Calculated properties

compound & symmetry & functional & result \\
\hline
WCuAl₂ & I4/mmm & HSE06 & θ_D^el 374.7 K \\
ordered MgS₀.₈Te₀.₂ & R3m & HISS+SOC & average volume per atom 24.5 Å^3/atom \\